DFT results

With DFT-r2SCAN, we obtain for Cl on Te's site next to Cl on Te's site in zinc-blende CdTe [F-43m] (remark: the host may rearrange around Cl_Te–Cl_Te(0)) a transition level ε(2+/0) measured from the VBM of 0.98 eV.